Calculated properties

1. strontium pyroborate (Sr2B2O5) [P-1, triclinic]: DFT (r2SCAN) rigidity modulus 29 GPa, elastic modulus (E) 76 GPa
2. TlCu6Pd25S14 [Cm, monoclinic], (001)-oriented surface: DFT (r2SCAN) adsorption energy of the undissociated H2 molecule with the r²SCAN meta-GGA -0.58 eV
3. TlRaBiTeO6 [F-43m, cubic]: hybrid DFT (HSE06) theoretical energy gap 2.48 eV
4. Ca9Sc2O12 [P-3m1], (02-21) surface: DFT (r2SCAN) (remark: may be polar) surface energy σ 1.23 J/m^2
5. ZrRhAl2 [Cmcm, orthorhombic]: DFT (r2SCAN) calculated density 6.12 g/cm^3, energy above the lowest-energy combination of other phases 46 meV/atom, crystal binding energy relative to isolated atoms 5.42 eV/atom, electronic density of states at the Fermi level N(EF) 0.52 per eV per atom
6. CaScSb [P4/nmm, tetragonal]: DFT-PBEsol volume 26.4 Å³/atom
7. Co3Ru [P63/mmc, hexagonal]: DFT (r2SCAN) ΔHf 0.17 eV/atom
8. SrLaInSeS3 [Pnma, orthorhombic]: the study of doping limits (r2SCAN+rVV10, against HSE06's band edges) p-type Fermi-level pinning energy above the valence-band maximum 1.05 eV, CBM energy minus n-type Fermi-level pinning energy 0.53 eV, lower of the two doping limits, each measured into the gap from its band edge 0.53 eV
9. La3ScO [Pm-3m]: r2SCAN+rVV10 rigidity modulus 32 GPa, elastic modulus (E) 82 GPa
10. Cd2Hf3S8 [P4332, cubic]: r2SCAN+rVV10 bulk modulus B0 52 GPa
11. Zr4BN [Imma, orthorhombic], (110)-oriented surface: DFT-PBEsol surface energy σ 1.81 J/m^2
12. Ag6Mn5AuF36 [P-1]: r2SCAN+U magnetic moment per atom 0.21 Bohr magnetons per atom
13. Cs3BiO3 [P213, cubic]: an optimally tuned hybrid (PBE-based, with a spin-orbit correction) offset of the lowest direct gap above the band gap, calculated with the optimally tuned hybrid 0.00 eV
14. RbMoS2 [P21/m, monoclinic]: DFT (r2SCAN) volume 21.9 Å³/atom
15. Lu2ZnSe4 [Pnma, orthorhombic]: DFT (r2SCAN) volume 25.9 Å³/atom
16. Na2La2Cd4As2Se3S2 [R3m, rhombohedral]: DFT (r2SCAN) magnetic moment per atom 0.00 Bohr magnetons per atom
17. Sr3Ca(O2)4 [I4/mcm, tetragonal], start: r²SCAN: G0W0@r2SCAN lowest direct Eg^QP (G0W0 from r2SCAN) 6.14 eV, r2SCAN-based G0W0 direct–fundamental gap difference 0.00 eV
18. Gd3BiO6 [P-3m1, trigonal]: DFT (r2SCAN) surface energy weighted by Wulff facet area fractions 0.55 J/m^2, relative area of the most exposed facet family in the Wulff construction 59 %, degree of flatness of the equilibrium particle shape 2.8, elongation of the equilibrium crystal shape 1, ΔEf (5 nm particle) -2.975 eV/atom
19. MgAl10O16 [R3m, rhombohedral]: an optimally tuned hybrid (PBE-based) tuned fraction of short-range exact exchange 36.9 %, spatial spread of the Wannier orbital on which the hybrid functional is tuned 0.82 Å²
20. LiB26N26 [P-3, trigonal]: r2SCAN+D4 (remark: the magnetic order is undecided) maximum local magnetic moment 0.08 μB, spontaneous magnetization 0.03 T
21. MgInAs [P21/m, monoclinic]: DFT (r2SCAN) rigidity modulus 26 GPa, elastic modulus (E) 64 GPa
22. silicon diselenide (SiSe2) [Pna21, orthorhombic]: hybrid DFT (HSE06) theoretical direct band gap 3.27 eV, bandgap calculated with spin–orbit coupling (SOC) 3.10 eV [experiment: SiSe2 (phase not stated): band gap 2.4 eV]
23. Ta4Au2C3 [P-3m1, trigonal]: DFT (r2SCAN) rigidity modulus 124 GPa, elastic modulus (E) 318 GPa
24. PrOs2B2 [Fddd, orthorhombic]: DFT (r2SCAN) ΔHf -0.49 eV/atom